Simulation summary

Within r²SCAN, rhombohedral Nb₆Zn₇ (R3̄m) (no spin) is found to have a heat of formation of -0.2 eV/atom. Within r²SCAN, Hf3Ta3Ga2B (P-62m) (no spin) is found to have a heat of formation of -0.5 eV/atom.